{"compound": "Zr₂HfCN₂", "space_group": "P3m1", "system": "Ti_Hf center, 1 in 4", "method": "PBE", "substitution energy [eV]": 0.47}
{"compound": "MgCu2-type Pd₂Ba", "system": "Cu_Pd center, 1 in 16", "method": "PBEsol", "substitution energy [eV]": 0.90}
{"compound": "SnZnCdO₄", "space_group": "Pmma", "system": "Sb_Sn center, 1 in 4", "method": "PBE", "remark": "doubtful", "substitution energy [eV]": 0.89}
{"compound": "Co₄SiGe₃", "space_group": "R3", "system": "Ga_Si center, 1 in 4", "method": "PBE", "substitution energy [eV]": 0.41}
{"compound": "HfPtSe4", "space_group": "P-3m1", "system": "La substituting for Pt, 1 in 4", "method": "PET-OMAD-S (machine-learned potential)", "remark": "doubtful: it includes the strain energy of another functional's geometry", "substitution energy [eV]": -1.61}
{"compound": "Al₃InAsPSb₂", "space_group": "Pmm2", "system": "Te_As center, 1 in 4", "method": "PET-MAD-S 1.6 (machine-learned potential)", "substitution energy [eV]": 0.10}
{"compound": "Ti5Si3", "space_group": "P63/mcm", "system": "Ge substituting for Si, 1 in 12", "method": "revPBE", "remark": "doubtful: it includes the strain energy of another functional's geometry", "substitution energy [eV]": 0.24}
{"compound": "B3N2P", "space_group": "P3m1", "system": "C substituting for N (site 2 of 2), 1 in 8", "method": "MACE-MPA-0 (machine-learned potential)", "substitution energy [eV]": 1.58}